Simulation summary

Task: estimate the ωB97X-D3(BJ) result for the gas-phase reaction of TaI₅ with (CH₃)₂NNH₂ to form Ta(CH₃N(CH₃)NH)I4 by proton transfer and HI elimination.
Answer: d(Ta-I) for the reacting bond of reactant 1 2.61 Å, Mayer bond order (MBO) of the reactive Ta–I bond in the first reactant 1.26, atomic charge of Ta in the first reactant from Hirshfeld population analysis 0.34 e, r(H-N) for the reacting bond of reactant 2 1.01 Å and Mayer bond order (MBO) of the reactive H–N bond in the second reactant 0.99